First-principles data

Compound & Symmetry & Theory & Remark & Highest Γ-point phonon frequency [1/cm] \\
\hline
VSi$_2$C$_3$ & P3m1 & PET-OMat-S (machine-learned potential) & without LO-TO splitting & 787 \\